* NiAl (CsCl prototype), Σ5 (310)[001] symmetric tilt GB, Cl on Al site, solute at the most compressed Al site of the GB, 1 atom per 0.78 nm²: r2SCAN (remark: not checked against measurements) energy change on moving the solute from a substitutional site in bulk NiAl to the segregation site -0.16 eV